DFT results

When the (011) face of LaYSb2Se6 (space group P2_1/c, No. 14) is calculated with DFT (r2SCAN), the surface energy is 0.34 J/m².
When the (11-21) face of YIn11N12 (space group P3m1, No. 156) is calculated with r2SCAN+rVV10, the surface energy is 1.74 J/m².
When the (10-12) face of MoTe3O9 (space group P31c, No. 159) is calculated with DFT (PBEsol), the surface energy is 0.50 J/m².
We ran r2SCAN+rVV10 on the (211) face of Cu3GeS4 (space group P-43m, No. 215) and found that its surface energy is 0.50 J/m².